When the recoil ejection of F from the surface of initially bare Si(100), with buckled dimers (p(2×2)), then modified (added F: 8.5 per nm²) (kick along the outward normal to the F atom, which has 1 F-Si bond to the surface and is outermost, 1.18 nm² cell at 0 K) is calculated with r²SCAN molecular dynamics (remark: this method missed its lab check on differences between elements' cohesive energies), the minimum recoil energy for ejection is 6.70 eV and the threshold recoil energy normalized to the frozen-atom removal energy is 1.17.